DFT results

[HSE12s] intermetallic LaIn2Al (P4/mmm) (remark: doubtful): avg. Fermi velocity v_F = 5.473 10⁵ m/s
[GGA-PBEsol] CdNaAsO4 (I-4), cell parameters taken from NaZnAsO4: ε(0) = 7.5
[PET-OMat-S (machine-learned potential)] CdCu2GeSe2Te2 (Fmm2): G_Hill = 19.30 GPa, modulus of elasticity (Hill average) = 51.30 GPa, Poisson's ratio from the Hill-averaged bulk and shear moduli = 0.329, polycrystalline P-wave velocity = 3.659 km s⁻¹, v_t (polycrystal) = 1.847 km s⁻¹, Debye characteristic temperature from elastic data = 206.5 K
[DFT-LDA] In7As2Bi5 (R3m) (remark: doubtful: it includes the strain energy of another functional's geometry): ΔE_f = -0.01 eV/atom
[SevenNet-0 (machine-learned potential)] silver zinc vanadium oxide AgZnVO4 (I-4), -0.8% biaxial strain parallel to (100): volume = 16.0 Å³/atom
[r²SCAN] GaBiO4 (Cmmm), +4.5% shear strain between [100] and [001] (remark: doubtful): minimum optical phonon frequency ω_min at the Γ point (imaginary modes negative) = 86.71 cm^-1
[AM05] intermetallic Cs2K2Cu3Ag (Pmm2): ΔE_f = 0.38 eV/atom
[r²SCAN] intermetallic Ti3MnFe2 (P4/mmm): average DOS within approximately ±0.2 eV of the Fermi level = 0.398 states/eV per atom, spin polarization around the Fermi energy = -55.45 %, maximum atom-resolved spin moment = 1.418 Bohr magnetons
[DFT-LDA] lithium tantalum niobium oxide Li2Ta3Nb3O16 (C2): hole effective mass (harmonic mean over directions) = 1.886 m_0
[HSE06+BSE] potassium copper chloride KCuCl2 (I-42d), -1.5% biaxial strain parallel to (001): lowest direct exciton binding energy = 0.689 eV, first bright exciton energy E_X = 2.424 eV
[r2SCAN+rVV10] Zr3S4Te2 (P-3m1), +1% biaxial strain parallel to (0001): average DOS within approximately ±0.2 eV of the Fermi level = 0.180 states/eV per atom, E_strain = 2.061 meV per atom, avg. in-plane stress (+ = tension) = 1.228 GPa
[PET-MAD-S 1.6 (machine-learned potential)] YHfZr2 (Cmmm): minimum optical phonon frequency ω_min at the Γ point (imaginary modes negative) = 57.25 cm^-1
[HSE06+D3] ScHBrI (P63mc): volume = 21.9 Å³/atom
[HSE] Y4S4TeSe (C2/m): lattice constant a = 6.751 Å, b-axis lattice constant = 13.12 Å, cell parameter along the c axis = 6.752 Å, density ρ = 3.965 g/cc, average nearest-neighbor distance ⟨d_NN⟩ = 2.754 Å, angle β between the conventional lattice vectors a and c = 104.8 degrees
[PET-OMat-S (machine-learned potential)] zinc-blende BeS (F-43m), +2% biaxial strain in the (110) plane: E_strain = 7.588 meV per atom, avg. in-plane stress (+ = tension) = 4.063 GPa
[HISS] intermetallic CoNiCuAl2 (P3m1): average DOS within approximately ±0.2 eV of the Fermi level = 0.342 states/eV per atom, G_Hill = 54.28 GPa, modulus of elasticity (Hill average) = 145.2 GPa, single-crystal elastic constant C11 = 234.8 GPa, single-crystal elastic constant C12 = 122.8 GPa, single-crystal elastic constant C13 = 86.26 GPa